DFT results

A Ga atom (bonded to 4 O; 3.28 Å from the defect) at an O vacancy (charge 0; the missing O was bonded to 2 Ga and 1 Zn; nearest metals Ga at 1.6 Å, Ga at 1.7 Å, Zn at 2.6 Å, Ga at 3.0 Å and Ga at 3.3 Å) in amorphous Ga-Zn oxide (Ga:Zn = 5:1) was studied in LAK on r²SCAN geometries (remark: such values missed their lab check; a learned potential made the glass), where its quadrupole interaction constant C_Q of the ⁷¹Ga nucleus equals 18.4 MHz.

An O atom (bonded to 2 In and 1 Ga at 1.84 to 2.18 Å) in a-InGaZnO (In:Ga:Zn = 1:2:1) (defect-free, quenched sample 8) was studied in r²SCAN with semicore states (remark: such values missed their lab check; a learned potential made the glass), where its oxygen-17 quadrupolar coupling C_Q equals 5.16 MHz.

the aqueous conversion of [Pd(C2H7NO)2]²⁺ (square planar, singlet, ligand bound by 2 alcohol OH and 2 amine N, protonated at coordinated alcohol O ×2) to [Pd(C2H7NO)2(H2O)]²⁺ (square planar, singlet, ligand bound by 1 alcohol OH and 2 amine N, protonated at alcohol O and coordinated alcohol O) (balanced by liquid water; ligand, in any protonation state: ethanolamine) was studied in PBE0-D3(BJ)/SMD//B3LYP-D4 with no outer waters (remark: not checked against measurements), where its standard Gibbs free energy change at 25 °C equals 8.5 kJ mol⁻¹.

Within r²SCAN on HSE06 geometries, Bi(Si)-Zn(Si) in diamond cubic Si (Fd-3m) (charge 0, spin 1/2, about Cs symmetry, nucleus: Si with 1 Zn at 2.33 Å and 3 Si at 2.33 to 2.35 Å, 4.03 Å from the atom with the most spin, mean of 2 alike) (remark: probably depends on the cell's size; rough, as it's sensitive to the k-mesh; the isotropic part lacks core polarization) is found to have a ²⁹Si isotropic hyperfine coupling constant of -8.42 MHz and a ²⁹Si anisotropic HFCC A_aniso (A∥ = A_iso + 2A_aniso) of -5.00 MHz.

Sc(Hf)-Ti(Hf) in monoclinic HfO2 (charge -1) was studied in r2SCAN meta-GGA (remark: such values missed their lab check), where its initial-state O 1s core-level binding energy shift relative to the pristine crystal for an atom 0.6 Å from the defect center equals 0.13 eV, its initial-state O 1s core-level binding energy shift relative to the pristine crystal for an atom 2.3 Å from the defect center equals 0.01 eV, its initial-state O 1s BE shift vs. pristine bulk (one atom at 2.4 Å from the defect center, lower-valued of 2 distinct environments there) equals -0.40 eV, its initial-state O 1s core-level shift (CLS, binding-energy scale) from pristine bulk for one atom in the shell 2.4 Å from the defect center, higher in value of the shell's 2 site classes equals 0.06 eV, its initial-state O 1s core-level binding energy shift relative to the pristine crystal for an atom 2.8 Å from the defect center equals -0.46 eV and its initial-state O 1s core-level binding-energy shift relative to the perfect crystal, averaged over 2 atoms 2.9 Å from the defect center equals -0.35 eV.

Within BEEF-vdW on rev-vdW-DF2 geometries, an ordered monolayer of the phosphonic acid C11H25O3P (R-PO(OH)2 → RPO3H* + ½ H2, R = undecyl) on clean Rh(111) single-crystal surface (remark: not checked against measurements; a small difference, which magnifies errors) is found to have an energy change per molecule added on taking the packing density from 3.22 to 4.02 per nm² (negative if energy is released) of -1.5 eV and an energy change per molecule added on taking the packing density from 4.02 to 4.60 per nm² (negative if energy is released) of -1.5 eV.

Within r2SCAN meta-GGA, sulfur at the coincidence interface joining Ru(0001) to bcc Ta(110) (most stable interstitial site, one solute atom per 0.76 nm², matched at 6:5 surface cells, rotated by 19.5°, Ta strained by 0.2% and -1.8%) (remark: not checked against measurements; an idealized interface, with no sites tried inside the Ta) is found to have a segregation energy ΔE_seg from a bulk Ru substitutional site (negative if bound) of -1.34 eV.

Within HISS, an N vacancy with added H near the interface of Si3N4 on the polar faces of GaN (6.0 Å into the GaN from interface 2, the N face, (000-1), of GaN against Si3N4) (remark: one site in one model; one charge is only metastable; the same calculation in HSE06 missed its lab check) is found to have a 0/-1 CTL relative to the GaN VBM of 4.26 eV.